Calculated properties

r2SCAN predicts that As$_{4}$Fe$_{3}$Mn in #6 has a saturation magnetization of 0.10 T and an electron spin polarisation at ε$_{F}$ of -75 %.
r2SCAN gives Rb2LaF6 in P-62m a saturation magnetization of 0.072 T and an electron spin polarisation at ε$_{F}$ of -100 %.
r2SCAN predicts that CoNi$_{5}$ in #12 has a saturation magnetization of 1.01 T and an electron spin polarisation at ε$_{F}$ of -72 %.
r2SCAN predicts that Ru3IrO8 in Immm has a saturation magnetization of 0.046 T and an electron spin polarisation at ε$_{F}$ of -6 %.
r2SCAN+rVV10 gives Cd$_{2}$Eu$_{2}$KSb$_{3}$ in #62 a saturation magnetization of 0.68 T and an electron spin polarisation at ε$_{F}$ of 81 %.
r2SCAN gives NiRhPt2 in Cmmm a saturation magnetization of 0.36 T and an electron spin polarisation at ε$_{F}$ of -19 %.
r2SCAN+U gives Cr$_{3}$MgO$_{13}$P$_{3}$ in #11 a saturation magnetization of 0.15 T.
r2SCAN+U gives FeRhO4 in P21/c a saturation magnetization of 0.57 T and an electron spin polarisation at ε$_{F}$ of 72 %.